First-principles data

rev-vdW-DF2 gives substitutional Cr on the Mo site in freestanding 2H-MoS<sub>2</sub> monolayer (remark: not checked against measurements) a formation energy of the neutral defect, referenced to bcc Cr and bcc Mo of 0.77 eV. HSE06 gives a vacancy of W in free-standing monolayer WS2 (2H) under 2% biaxial compression (remark: not checked against measurements) a ΔH<sub>f</sub>(q = 0) vs bcc W of 7.65 eV, a defect formation energy in the neutral charge state, W-rich limit of 7.65 eV and a defect formation energy in the neutral charge state, S-rich limit of 4.95 eV. r²SCAN+rVV10 gives substitutional Cr on the Mo site next to Se vacancy in freestanding 2H-MoSe<sub>2</sub> monolayer (remark: not checked against measurements) a formation energy when neutral (from bcc Cr, bcc Mo and solid Se) of 3.56 eV. HSE06 gives Mo interstitial within a freestanding 2H-WSe<sub>2</sub> monolayer (remark: the same atoms are lower as another defect; not checked against measurements) a ΔH<sub>f</sub>(q = 0) vs bcc Mo of 5.13 eV. HSE06 predicts that Ga on B's site in free-standing monolayer h-BN (remark: depends on the cell's size; a lower bound, as the guest's own compounds aren't counted; not checked against measurements) has a neutral-state formation energy at B-rich chemical potentials, with solid gallium as the Ga source of 4.32 eV and a neutral-state formation energy at N-rich chemical potentials, with solid gallium as the Ga source of 1.65 eV.